DFT results

slab model of the monoclinic HfO2 (-111) surface (P21/c, free-standing, 6 cation layers), 2 H2O adsorbed on each face and 2 Gd for Hf with 1 V_O, all per 44 Å² cell, dopants mid-slab; r²SCAN+rVV10 (remark: not checked against measurements); energy of solution of bixbyite Gd2O3 with formation of monoclinic HfO2 0.811 eV per Gd
slab model of the monoclinic Hf0.5Zr0.5O2 (001) surface (P21/c, free-standing, 6 cation layers), Hf and Zr in alternate planes, 2×1 cell, bare, doped with 2 Gd for Hf and 1 O vacancy per 53 Å² cell, dopants in the outermost cation layer at the face with the lower vacuum level before doping; LDA on r²SCAN+rVV10 geometries (remark: not checked against measurements); energy of solution of bixbyite Gd2O3 with formation of monoclinic HfO2 -0.509 eV per Gd; vacuum-level offset relative to its undoped value (high-E_vac face minus low-E_vac face, labelled prior to doping) 0.72 eV
freestanding ZrO2 membrane with (001) faces and 6 cation layers, derived from the polar oIII polymorph (Pca2_1), c-axis polarization, 1×2 cell (53 Å²) containing 1 O vacancy and 2 Gd in place of Zr, the dopants in the outermost cation plane on the P+ side, with 2 OH⁻ adsorbed on P+ and 2 H⁺ on P−; PBEsol on r²SCAN+rVV10 geometries (remark: not checked against measurements; includes a lasting rearrangement of the host); energy of solution of bixbyite Gd2O3 with formation of monoclinic ZrO2 -0.303 eV per Gd